DFT (LDA) predicts that ordered RhAl0.125Ga0.875 (space group R3) (remark: doubtful: it includes the strain energy of another functional's geometry) has a mixing energy relative to RhAl and RhGa in the P213 structure of -0.168 meV per atom.

MVS predicts that YNbN2 (space group P6_3/mmc) (remark: doubtful: the average over energy may be far from the value at the Fermi level itself, and can even change the other way) has an electronic density of states near the Fermi level (within about 0.4 eV) of 0.023 states/eV per atom.

SCAN+rVV10 gives zirconium incorporated on the aluminum sublattice (Zr(Al)) (site 2 of 2) in D022 vanadium trialuminide (16.7% Zr) an electronic density of states near the Fermi level (within about 0.4 eV) of 0.527 states/eV per atom.

hybrid DFT (HSE06) predicts that platinum incorporated on the silicon sublattice (PtSi) in D88 Zr5Si3 (1 in 12) has an electronic density of states near the Fermi level (within about 0.4 eV) of 0.450 states/eV per atom.

DFT (r2SCAN) predicts that Y5Ag (space group P4/mmm) has an a-axis length of 3.573 Å, a c-axis lattice parameter of 14.26 Å, a density ρ of 5.039 g/cm3, an average nearest-neighbor distance of 3.353 Å and a shortest interatomic distance of 3.133 Å.

hybrid DFT (HSE06) gives a (100)-oriented film of TiGeO4 (about 9 Å thick (on the ordered crystal's own axes), with Hf for the outermost Ti) an IP of 7.36 eV.

hybrid DFT (HSE06) gives the ZrIn3(100) surface (space group I4/mmm) (6.3 Å film) a calculated energy gap of 0.00 eV.

MS-PBEl predicts that a neutral V-on-Ag antisite (site 1 of 2) in VPd12Ag3 (space group P4/mmm) (32-atom cell) (remark: doubtful: the cells may be in different spin or electronic states, so their differences needn't come from the stated change) has an electronic density of states near the Fermi level (within about 0.4 eV) of 1.001 states/eV per atom and a total magnetic moment per cell of 3.9 μB.

OFR2 predicts that LaScP2 (space group R-3m) has an electronic density of states near the Fermi level (within about 0.2 eV) of 0.120 states/eV per atom.

r2SCAN+D3(BJ) gives the Ba2AuP(11-20) surface (space group R-3m) (4.6 Å film) an IP of 3.23 eV.

rev-vdW-DF2 predicts that ordered ZrBr1.5Cl0.5I2 (space group P1) (remark: doubtful) has a CBM effective mass of 2.30 m₀.

DFT (LDA) predicts that Pb substituting for Ga in CuGaSn2O6 (space group R3) (1 in 4) has an electronic density of states near the Fermi level (within about 0.4 eV) of 0.629 states/eV per atom.

r2SCAN+rVV10 predicts that ordered MoSe0.5Te1.5 (space group P2/m) has a CBM effective mass of 0.57 m₀.

mTASK gives silver incorporated on the tantalum sublattice (AgTa) (3-fold site) in ε-tantalum nitride (space group P-62m) (1 in 18) an electronic density of states near the Fermi level (within about 0.4 eV) of 0.180 states/eV per atom.

PET-OMAD-S (machine-learned potential) gives the SrPtAuAl5(100) surface (space group Imm2) (10.3 Å film) a specific surface energy of 1.11 J/m².

DFT (PBEsol) gives InGaSe3 (space group Cc) a V/N of 26.5 Å³/atom.

vdW-DF3-opt1 predicts that a (001) film of Ta10Nb (about 7 Å thick ({510} on the underlying cubic axes), with V for the outermost Ta) has an electron work function of 3.98 eV.

DFT (r2SCAN) gives IrSn2Pb2 (space group Pnc2) (remark: doubtful) a real refractive index (589 nm) of 3.265 and a k (589 nm) of 3.914.

rVV10 predicts that WReS4 (space group P-1) (remark: without LO-TO splitting) has a highest-frequency Γ mode without LO–TO splitting of 425 1/cm.

DFT (r2SCAN) gives the (100) surface of InAl2Sb3 (space group C2) (20.0 Å film) an electron affinity χ of 3.93 eV.

HISS+SOC gives the CaRu2C2(100) surface (space group I4/mmm) (3.8 Å film) (remark: doubtful: it includes the strain energy of another functional's geometry) a specific surface energy of 1.39 J/m².

TASK predicts that the (001) facet of Al2O3 (alumina) (space group P2_1/c) (10.1 Å film) has an IP of 7.69 eV.

DFT (PBEsol) predicts that a neutral rubidium vacancy (VRb) in Rb2NaNbOF5 (space group I4mm) (30-atom cell, from the pure elements) has a ΔEf of 0.81 eV.

r2SCAN+D3(BJ)-ATM predicts that a sheet of Pd3V2S8 (space group P-3m1) (3 layers) has an IP of 6.83 eV.

BEEF-vdW gives the Ba3Al2Ge2(100) surface (space group Immm) (10.8 Å film) an electron work function of 3.13 eV.

hybrid DFT (HSE06) gives LiScTi2O6 (space group Pmc21) an a-axis length of 7.437 Å, a lattice constant b of 5.068 Å and a c-axis lattice parameter of 5.344 Å.

HISS+SOC gives the AgBiF4(110) surface (space group I4_1md) (10.8 Å film) an IP of 8.46 eV.

DFT (PBEsol) gives the Hf2Au3(001) surface (space group P4/nmm) (14.9 Å film) a specific surface energy of 2.82 J/m².

DFT (r2SCAN) gives the KBiSTe(11-20) surface (space group R3m) (6.4 Å film) a specific surface energy of 0.44 J/m².

SevenNet-0 (machine-learned potential) gives Y6LaSbO12 (space group R-3) a V/N of 15.9 Å³/atom.

DFT (LDA) gives TaRuCoPt (space group Pmmm) an electronic density of states near the Fermi level (within about 0.4 eV) of 0.798 states/eV per atom.

vdW-DF2 predicts that selenium incorporated on the copper sublattice (SeCu) in CuBC4N4 (copper(I) tetracyanoborate) (space group P-43m) (1 in 4) has a total magnetic moment per cell of 0.997 μB and a highest spin moment of any atom of 0.643 μB.